Computed values

Q: What does r2SCAN+D3(BJ) give for La2TeSeCl2 [Pmm2, No. 25] (remark: doubtful: the cell and its end members may not have kept one structure)?
A: The LaSeCl–LaTeCl mixing energy (Pmmn endmembers as reference) is 37.52 meV/atom.